Computed values

formula; symmetry; system; functional; remark; γ_surf [J/m²]
intermetallic Fe4Ir; I4/m; (100) face; DFT (r2SCAN); -; 2.5
intermetallic ZrMoAl6; P4/mmm; (112) face; r2SCAN+rVV10; -; 1.7
magnesium niobium oxide MgNb2O6; P21/c; (100) face; DFT (r2SCAN); -; 1.1
tetragonal TlInSe2; -; (110) face; r2SCAN+rVV10; -; 0.3
ScRhGe; Pnma; (100) surface; r2SCAN+rVV10; -; 2.1
CrB-type VB; Cmcm; (130) surface; DFT (r2SCAN); -; 4.1
scandium tungsten silicide ScWSi; P-62m; (10-11) face; DFT (r2SCAN); -; 2.1
yttrium indium oxide Y3InO6; Ia-3; (111) face; DFT (r2SCAN); -; 1.0
Ga2SbSe; P4/mmm; (101) face; r2SCAN+rVV10; perhaps lowered by a distortion; 0.5
Zn2SnSiP4; I-4; (110) face; r2SCAN+rVV10; -; 1.0
La5N4F; Immm; (001) face; DFT (r2SCAN); -; 0.8
gold indium sulfide Au31InS16; R-3m; (01-12) face; DFT (r2SCAN); -; 0.4
scandium nickel iridium boride Sc2NiIr5B2; P4/mbm; (210) face, without spin polarization; DFT (r2SCAN); -; 2.5
alpha-SrCN2; Pnma; (100) face; DFT (r2SCAN); -; 0.4
CdIn2GeN4; I-42m; (103) face; r2SCAN+rVV10; -; 1.8
intermetallic YZr2Ga; P4/mmm; (110) face; r2SCAN+rVV10; -; 1.6
C5A3 (Ca5Al6O14); -; (001) face; DFT (r2SCAN); may be polar; 1.5
niobium sulfide Nb14S5; Pnma; (101) face; DFT (PBEsol); -; 1.9
palladosilicide (Pd2Si); -; (20-21) face; DFT (r2SCAN); -; 1.5
rubidium tungsten oxide RbW2O6; R3m; (01-15) face; DFT (r2SCAN); -; 0.6
Sb2TeS6; C2/m; (20-1) face; r2SCAN+D4; -; 0.1
magnesium nickel niobium oxide Mg2NiNb2O8; C2/c; (311) face; DFT (r2SCAN); -; 1.2
cesium phosphide Cs2P3; Fmmm; (011) face; r2SCAN+rVV10; -; 0.3
HgCdTeSe; R3m; (11-20) surface; r2SCAN+rVV10; -; 0.3
SbS; P21/c; (10-1) surface; r2SCAN+rVV10; -; 0.2
lead telluride PbTe2; P-3m1; (10-10) face; r2SCAN+rVV10; -; 0.1
nickel boride Ni3B; Pnma; (120) face, without spin polarization; DFT (PBEsol); -; 2.9
lead tin arsenide PbSn2As2; R-3m; (0001) face; r2SCAN+rVV10; -; 0.5
La2SbTe3; P-4m2; (111) face; r2SCAN+rVV10; -; 0.7
antiperovskite Mn3ZnN; Pm-3m; (100) surface; DFT (r2SCAN); -; 1.3
sodium cadmium telluride Na2CdTe2; Ibam; (211) face; DFT (r2SCAN); -; 0.3
calcium gallium oxide CaGa2O4; Pna21; (010) face; DFT (r2SCAN); -; 1.1